Calculated properties

At the r2SCAN+rVV10 level, beta-Ba$_2$TiO$_4$ shows an incompressibility of 72 GPa.